DFT results

Formula, Space group, Theory, Remark, Result
Al4CuNi3, P4/mmm, HSE06, without LO-TO splitting, highest zone-center phonon 361 cm-1
AsCs3S3, R3m, PBEsol, -, elastic Debye temperature 129.7 K